r2SCAN run on H_i in bcc Mo at the asymmetric Σ75 GB (3 4̄ 0)/(2 1̄1 10), 52.2°, site ranked 3 of 210 from the most stable by a learned potential, 0.67 solute atoms per nm² (remark: not checked against measurements) finished: E_seg relative to the most stable site in bulk Mo (negative if bound) = -0.89 eV
transition-state theory on ωB97M-V//r2SCAN+rVV10 run on Si(001)-(2×1)-Cl surface, one Ge atom located just below the surface reaction site, reaction SiH4(g) + Cl* → H* + SiH3Cl(g) (exchange with a surface group; the two bonds swap partners) at a surface Si atom, 2.36 nm² cell (remark: not checked against measurements) finished: log10 of the reaction rate per free site in s⁻¹ from the gas at 1 Torr and 400 °C = -9.0, log10 of the reaction rate per free site in s⁻¹ from the gas at 1 Torr and 600 °C = -6.2, log10 of the reaction rate per free site in s⁻¹ from the gas at 1 Torr and 800 °C = -4.4, log10 of the reaction rate per free site in s⁻¹ from the gas at 1 Torr and 1000 °C = -3.1
RPBE//r2SCAN+rVV10 run on HfF₄(100), reaction Hf* + 4 F* + 3 CH3OH(g) → Hf vacancy + HfF(OCH3)3(g) + 3 HF(g) at a top Hf atom (originally bonded to 6 F), 1.52 nm² cell (remark: r2SCAN+rVV10 missed its lab check on which materials etch) finished: net reaction energy per atom removed = 2.28 eV
rev-vdW-DF2 run on loss of one H atom from adsorbed N₂H₄ to the Rh(111) surface, leaving NH₂NH* and H*, at a chlorine precoverage of 4.0 atoms per nm², 1.01 nm² cell (remark: this method missed its lab check on clean surfaces' barriers) finished: forward activation barrier from the adsorbed reactant = 1.04 eV, reverse barrier referenced to the products adsorbed separately = 0.99 eV, coverage-induced shift of the transition-state energy from its clean-surface value, both relative to the gas phase = 0.14 eV
BEEF-vdW on rescaled rev-vdW-DF2 geometries run on Ga in place of one Ta atom 4.6 Å below the Ta(110) surface (remark: the same calculation in rev-vdW-DF2 missed its lab check on pure metals) finished: formation energy of substitutional Ga at the Ta site relative to GaH₃(g) − 3/2 H₂(g) and Ta(s) = -1.53 eV
LAK on r2SCAN geometries run on amorphous gallium zinc oxide with an atomic Ga:Zn ratio of 2:1, O atom (neighbours Ga at 1.83 Å (which has 4 O), Ga at 1.83 Å (3 O), Zn at 2.06 Å (5 O); 3.17 Å from the defect) at an O vacancy (charge +1; the missing O was bonded to 3 Ga; nearest metals Ga at 1.9 Å, Ga at 2.1 Å, Ga at 2.4 Å, Ga at 2.8 Å and Zn at 3.1 Å) (remark: not checked against measurements; a learned potential made the glass; this form is never the stable one in HSE06) finished: ¹⁷O isotropic hyperfine coupling constant = -42.1 MHz, principal ¹⁷O hyperfine coupling constant of smallest magnitude = -32.3 MHz, principal ¹⁷O HFCC (middle in magnitude) = -32.6 MHz, largest-magnitude principal component of the oxygen-17 hyperfine interaction = -61.4 MHz
r2SCAN run on amorphous In-Ga-Zn-O (In:Ga:Zn = 5:1:6), O atom (bonded to 4 Zn; 3.60 Å from the defect) at interstitial H (charge -1; as a hydroxyl; nearest metals Zn at 2.3 Å, Zn at 2.3 Å, Zn at 2.5 Å, In at 2.6 Å and Ga at 2.7 Å) (remark: such values missed their lab check; a learned potential made the glass; it may ionize in a larger cell; metals trap two of the electrons, and in HSE06 such forms are almost never as stable as charge +1; includes a lasting rearrangement of the glass) finished: NQCC C_Q for ¹⁷O = 1.88 MHz, quadrupolar asymmetry = 0.71
r2SCAN run on a-InGaZnO₄ (cooling rate 270 K/ps), Ga atom (neighbours O at 1.85, 1.87 and 1.92 Å; H at 1.57 Å; nearest metal Zn at 3.04 Å; 1.57 Å from the defect) at an O vacancy holding two H (charge +2; as one H on metal and a hydroxyl; the missing O was bonded to 2 In and 1 Ga; nearest metals Ga at 1.8 Å, In at 2.4 Å, Zn at 2.9 Å, In at 3.0 Å and In at 3.7 Å) (remark: not checked against measurements; a learned potential made the glass; without the cell's charged background, about 0.2 eV higher per unit of positive charge; with the core hole its sign may differ) finished: Ga 1s binding energy shift in the initial-state approximation, relative to the Ga mean in the pristine film = 0.40 eV, initial-state Ga 1s core-level binding energy shift relative to the same atom in the defect-free structure = 0.03 eV
r2SCAN run on amorphous In-Ga-Zn-O (In:Ga:Zn = 2:1:3), O atom (bonded to 2 In and 2 Zn; 1.81 Å from the defect) at interstitial H (charge +1; as a hydroxyl; nearest metals Zn at 2.3 Å, In at 2.3 Å, Zn at 2.4 Å, Ga at 2.7 Å and Zn at 3.0 Å) (remark: not checked against measurements; a learned potential made the glass; without the cell's charged background, about 0.2 eV higher per unit of positive charge; with the core hole its sign may differ) finished: O 1s binding energy shift in the initial-state approximation, relative to the O mean in the pristine film = 0.01 eV, initial-state O 1s core-level binding energy shift relative to the same atom in the defect-free structure = 0.30 eV
r2SCAN run on diamond cubic Si (Fd-3m), C on Si's site next to a vacancy of Si, in its lowest form at each charge (remark: the spin is unsure) finished: lowest principal elastic dipole moment at charge 0 (positive sign: defect expands the lattice) = -31.2 eV, intermediate eigenvalue of the elastic dipole tensor in charge state 0 (positive for lattice expansion) = -16.1 eV, largest principal value of the elastic dipole tensor in charge state 0 (positive for lattice expansion) = -4.7 eV
r2SCAN run on β-Ga₂O₃:Ce (C2/m, [Ce] = 9.5×10²⁰ cm⁻³, on 2.5% of Ga sites), periodic array of neutral dopants, site beside 6 O, at the undoped r2SCAN lattice, no spin-orbit coupling (remark: not checked against measurements; dopant states pin the Fermi level, so the carrier count is an estimate) finished: proportion of the CBM wavefunction residing on Ce = 0.4 %, difference in conduction band edge energy between spin channels (minority minus majority) = 0.003 eV
ωB97M-V//ωB97X-D3(BJ) run on gas-phase DEA reaction WO₂H₂ + e⁻ → WO₂H⁻ + H (remark: not checked against measurements; a ground state's spin is unsure; spin-contaminated) finished: thermodynamic threshold (T = 0 K) = 1.24 eV
scalar-relativistic r2SCAN run on isolated system of one neutral barium atom and one neutral hafnium atom, lowest electronic state found, spin-unrestricted finished: 2M_S at R = 1.8 Å = 4, 2M_S at R = 2 Å = 4, 2M_S at R = 2.2 Å = 4, 2M_S at R = 2.4 Å = 4, 2M_S at R = 2.6 Å = 4
r2SCAN+rVV10 run on bare (0001) surface of α-Al₂O₃, reaction Hf(NEtMe)4 → Hf(NEtMe)3* + NEtMe* (dissociative adsorption), 1.37 nm² cell (remark: this method missed its lab check on barriers; the saddle may be that of another motion) finished: forward reaction barrier from the adsorbed state = 0.55 eV, E_TS − E(separated reactants) = -5.66 eV, backward reaction barrier = 0.08 eV
HSE06 run on 4H-silicon carbide (P6₃mc), hydrogen at an interstitial site neighboring hydrogen at an interstitial site, 4H polytype, charge -1, spin 1/2, about C1 symmetry, nucleus: C with 4 Si at 1.88 to 1.95 Å and 1 H at 2.10 Å, 2.1 Å from the atom with the most spin (remark: this charge is never the stable one) finished: A_iso(¹³C) = 23.3 MHz, dipolar ¹³C hyperfine coupling constant T (A∥ = a_iso + 2T) = 4.07 MHz, Voronoi spin population of the atom = 0.037 electrons, atomic s spin population ρ_s (PAW sphere) = 0.004 electrons, PAW-sphere p spin population of the atom = 0.018 electrons
RPBE//rev-vdW-DF2 run on dissociation of adsorbed AlH₃Cl into adsorbed AlH₃ and Cl on Ru(0001) (remark: DFT didn't follow the whole path) finished: forward activation barrier from the adsorbed reactant = 1.03 eV
PW6B95-D3(BJ)//ωB97X-D3(BJ) run on gas-phase reaction of PtCl₂(CO) with CH₄ giving the oxidative-addition product PtH(CH₃)Cl₂(CO) (remark: the same calculation in ωB97M-V missed its lab check on transition metals' reaction enthalpies; a species has a lower, rearranged form) finished: H(products) − H(reactants) at 298 K = 47.7 kJ/mol
r2SCAN-D4/SMD//B3LYP-D4 run on aqueous cleavage of the Si-Si bond of SiF-Si across the dimer of a nine-atom cage cut from Si(100) and capped with H (a cluster model of silicon) by F⁻, 3 further explicit waters, etchant at 1 mol/L, associative path (remark: this method missed its lab check; no saddle was found, so a constrained structure stands in for it) finished: G_rel of the second TS (Si–Si bond rupture, 25 °C, zero at the isolated reactants) = 32.7 kJ/mol, Gibbs energy ΔG of transition state 3 (silicon–oxygen bond formation) at 25 °C with respect to the reactants at infinite separation = 32.8 kJ/mol
HSE06 run on zinc oxide (ZnO), zinc-site potassium (remark: not checked against measurements) finished: E_ZPL (electron capture, initial charge 0) = 2.27 eV, Franck-Condon shift d_FC for capture of an electron by a center of charge 0 = 0.69 eV, ⟨ħω⟩ (e⁻ capture, initial q = 0) = 48 meV, lower bound on the HR factor for electron capture at charge 0 = 14.2, classical activation energy for non-radiative electron capture by a centre of charge 0 = 0.91 eV, emission peak energy for radiative electron capture in charge state 0 = 1.58 eV
RPBE ΔSCF on r2SCAN+rVV10 geometries run on Ir(111)-(2×2)-O (θ = 1/4, fcc sites), surface O atom (bonded to Ir, and to C of the adsorbate; 0.8 Å above the adsorbate-free surface's top heavy atom) beside reacted CF2 (split into CF (on Ir and O) and F (on Ir)), coverage 0.98 per nm² (remark: its lab check passed, but had no case like this; other products may be lower) finished: O 1s binding energy (referenced to the Fermi level, calibrated to one measured line) = 531.03 eV
r2SCAN on r2SCAN+rVV10 geometries run on adsorbate-free Al (111) facet, surface Al atom (bonded to 9 Al, and to C of the adsorbate; level with the adsorbate-free surface's top heavy atom) beside the adsorbed product of the step Ru(dmbd)(CO)3 → Ru(dmbd)(CO)2* + CO* (dmbd = 2,3-dimethylbutadiene), coverage 0.91 per nm² (remark: the product may have lower forms) finished: Al Bader charge (ground state) = 0.63 e, Bader charge on Al in the core-hole state, including the charge of the hole = -0.70 e
ωB97M-V//ωB97X-D3(BJ) run on loss of one Ru atom from Ru(N₂) to give N₂ in the gas phase (remark: not checked against measurements; an atom's spin-orbit lowering may be too small) finished: bond dissociation energy (BDE) at 0 K = 0.58 eV
PBE0-D3(BJ) on r2SCAN+rVV10 geometries run on carbon-doped oxide (SiCOH) with one CH3 for every three Si (amorphous Si₃₀C₁₀O₅₅H₃₀ model), reaction Si-O + NH3 → Si-NH2 + H-O of one molecule with one Si-O bond, at one 1.61 Å bond picked as typical, with the attacked Si bonded to 4 O, and the leaving O to 2 Si at an angle of 132° to the bond (remark: the same calculation in r2SCAN+rVV10 missed its lab check on reaction energies; the glass is a bond-switching model) finished: ΔE_r with respect to the isolated gas molecule and the empty glass host (exothermic if < 0) = 0.96 eV
scalar-relativistic r2SCAN run on an isolated pair of neutral Cr and Sr atoms, lowest electronic state found, classical scattering by the repulsive part of the potential, by centre-of-mass energy (remark: not checked against measurements) finished: σ_m at 100 eV = 3.91 Å², σ_m at 300 eV = 2.42 Å², σ_m at 1000 eV = 1.31 Å², σ_m at 3000 eV = 0.651 Å²
PBEsol run on the coincidence interface of Cu(111) with Ru(0001), matched at 13:12 surface cells, rotated by 16.1°, Ru strained by -2.7% and -2.7% (remark: the same calculation in r2SCAN missed its lab check; an idealized interface) finished: adhesion energy = 3.51 J m⁻²
r2SCAN run on amorphous In-Ga-Zn-O (In:Ga:Zn = 4:2:3), Ga atom (bonded to 3 O and 1 H; to 4 O without the defect; 1.42 Å from the defect) at an O vacancy holding one H (charge -1; as H on metal; the missing O was bonded to 1 In, 1 Ga and 1 Zn; nearest metals Ga at 1.4 Å, In at 1.8 Å, Zn at 2.2 Å, In at 3.2 Å and Zn at 3.3 Å) (remark: not checked against measurements; a learned potential made the glass; it may ionize in a larger cell; metals trap two of the electrons, and in HSE06 such forms are almost never as stable as charge +1; without the cell's charged background, about 0.2 eV higher per unit of positive charge; with the core hole its sign may differ) finished: Ga 1s binding energy shift in the initial-state approximation, relative to the Ga mean in the pristine film = 0.23 eV, initial-state Ga 1s core-level binding energy shift relative to the same atom in the defect-free structure = 0.16 eV
PBEsol run on Sc-doped wurtzite GaN with Sc on 50% of cation sites, confined to alternate (0001) planes, stress-free, Ga24Sc24N48 cell, single domain (remark: the same calculation in r2SCAN+rVV10 missed its lab check) finished: piezoelectric strain constant d33 = 16.1 pm/V, piezoelectric strain constant d31 = -6.1 pm/V, piezoelectric strain constant d15 = -5.5 pm/V, effective d33,f of a film clamped by its substrate, along c = 8.57 pm/V
transition-state theory on optB88-vdW//r2SCAN+rVV10 run on bare Cu(111), tricarbonyl(2,3-dimethylbutadiene)ruthenium adsorbed on a full inhibitor layer of acetylacetone (enol) (bound by Hacac → C5H7O2* + ½ H2; 2.7 per nm²), less one molecule per cell,, 1.48 nm² cell, gas at 10 Pa (remark: not checked against measurements; the inhibitors move aside, over an unknown barrier; with estimated vibrations) finished: log10 of the equilibrium fractional coverage of the molecular (non-dissociated) precursor state at 250 °C, ignoring its reactions = -4.3
scalar-relativistic r2SCAN run on an isolated pair of neutral Zn and Ir atoms, lowest electronic state found, spin-unrestricted finished: 2M_S at R = 1.4 Å = 1, 2M_S at R = 1.5 Å = 1, 2M_S at R = 1.6 Å = 1, 2M_S at R = 1.8 Å = 1, 2M_S at R = 2 Å = 3, 2M_S at R = 2.2 Å = 3
r2SCAN+rVV10 run on amorphous Si₃N₄ with 4.3×10¹⁴ cm⁻² NH₂ and 4.3×10¹⁴ cm⁻² NH, trimethoxy(phenyl)silane adsorbed, 1.16 nm² cell (remark: one patch of a glass that a learned potential made; the reference surface relaxed to a lower form; the slab has a lower form) finished: Δμ_z of the cell on adsorption, with z along the outward normal and positive meaning positive end outward = 0.14 e Å, vibrational zero-point term in the adsorption energy = 0.03 eV, ΔS_ads^harm at 250 °C, 1 bar = -201 J/(mol K)
r2SCAN with a full core hole run on amorphous indium gallium oxide with an atomic In:Ga ratio of 3:1, O atom (neighbours Ga at 1.85 Å (which has 4 O), In at 2.11 Å (6 O), In at 2.20 Å (6 O)), defect-free, quenched sample 3, 1 eV broadening, energy scale calibrated to ZnO's measured peak (remark: not checked against measurements; a learned potential made the glass) finished: absolute height of the 1st of 3 peaks in the oxygen K-edge absorption spectrum = 1.10 Mb, oxygen K-edge photoabsorption cross section at peak 2 of 3 = 0.69 Mb, O K-edge absorption cross section at the 3rd of 3 peaks = 0.71 Mb
CCSD(T)//ωB97X-D3(BJ) run on gas-phase ion-pair formation e⁻ + BEtCl2 → BCl2⁻ + C2H5⁺ + e⁻ (remark: not checked against measurements) finished: thermodynamic threshold (T = 0 K) = 11.04 eV